Computed values

Task: estimate the HSE06 ΔSCF on r2SCAN+rVV10 geometries result for a surface Hf atom (bonded to 6 O, and to O of the adsorbate; 1.6 Å below the adsorbate-free surface's top heavy atom; one of 2 alike) beside intact adsorbed SiPh(OMe)3 on hydroxylated monoclinic HfO2(-111), with 2.3 terminal OH and 2.3 bridging OH per nm² (coverage 0.76 per nm²) (remark: its lab check passed, but had no case like this; less sure for a transition metal in a compound).
Answer: core-level Hf 4f7/2 binding-energy shift (relative to the substrate's own line) 0.17 eV

Task: estimate the r2SCAN ΔSCF on r2SCAN+rVV10 geometries result for a Hf atom (in C4H12HfO4; bonded to 4 O, and to O of the surface) of reacted Hf(OMe)4 (split into C3H9HfO3 (on O) and CH3O (on Si)) on a-SiO2 with F coverage of 4.1 nm⁻² (surface coverage 0.69 nm⁻²) (remark: not checked against measurements; one small patch, and a learned potential made the glass; the surface is metastable, as it has a lower form; other products may be lower; less sure for a transition metal in a compound).
Answer: core-level Hf 4f7/2 binding-energy shift (relative to Hf bonded to 4 O in gaseous Hf(OMe)4) 0.46 eV, initial-state part of the Hf 4f7/2 shift (relative to Hf bonded to 4 O in gaseous Hf(OMe)4) 1.09 eV and final-state (screening) part of the Hf 4f7/2 shift (relative to Hf bonded to 4 O in gaseous Hf(OMe)4) -0.63 eV